DFT results

PBEsol gives Ga₃Al₃P₅As [P3m1] (remark: without LO-TO splitting) a highest Γ-point phonon frequency of 461 cm^-1.

optPBE-vdW predicts that SrGe₂ [R3̄m] (remark: without LO-TO splitting) has a highest Γ-point phonon frequency of 221 cm^-1.

r²SCAN gives Zn2Cd3SSe4 [Imm2] (+1.5% biaxial strain in the (001) plane) (remark: without LO-TO splitting) a highest Γ-point phonon frequency of 281 cm^-1.

PET-MAD-S 1.6 (machine-learned potential) gives ZnTl2Se4 [I-42m] (remark: without LO-TO splitting) a highest Γ-point phonon frequency of 201 cm^-1.

HSE06 predicts that ordered Hf₀.₅Zr₀.₅RuBi [P4̄m2] (with the lattice vectors of HfZrRu₂Sb₂) (remark: without LO-TO splitting) has a highest Γ-point phonon frequency of 212 cm^-1.

PBEsol predicts that NaIn₂ClBr₂ [I4/mmm] (remark: without LO-TO splitting) has a highest Γ-point phonon frequency of 208 cm^-1.

r²SCAN predicts that InSeF [P63mc] (remark: without LO-TO splitting) has a highest Γ-point phonon frequency of 275 cm^-1.

HSE12s gives CoRu₃ [C2/m] (remark: without LO-TO splitting) a highest Γ-point phonon frequency of 244 cm^-1.

rVV10 predicts that WRe₃S₆Te₂ [P3m1] (remark: without LO-TO splitting) has a highest Γ-point phonon frequency of 382 cm^-1.

PET-MAD-S 1.6 (machine-learned potential) predicts that RaPbWO6 [P312] (remark: without LO-TO splitting) has a highest Γ-point phonon frequency of 760 cm^-1.

PBEsol predicts that In4AlAs4Sb [R3m] (remark: without LO-TO splitting) has a highest Γ-point phonon frequency of 340 cm^-1.

HSE06 gives CaPdAl₆ [P4/mmm] ((001) in-plane biaxial strain of -0.8%) (remark: without LO-TO splitting) a highest Γ-point phonon frequency of 411 cm^-1.

r²SCAN gives In2AlGaTe4 [I-42m] (remark: without LO-TO splitting) a highest Γ-point phonon frequency of 327 cm^-1.

PBEsol predicts that LaAgMgAl₄ [P4/mmm] (with the lattice vectors of LaAgMgIn₄) (remark: without LO-TO splitting) has a highest Γ-point phonon frequency of 224 cm^-1.

PBEsol gives ordered Zn₀.₅Hg₀.₅PbS₂ [P4̄2m] (with the lattice vectors of ZnCd₂HgS₄) (remark: without LO-TO splitting) a highest Γ-point phonon frequency of 372 cm^-1.

r²SCAN gives Ag5Al [P4/mmm] (at 6 GPa) (remark: without LO-TO splitting) a highest Γ-point phonon frequency of 272 cm^-1.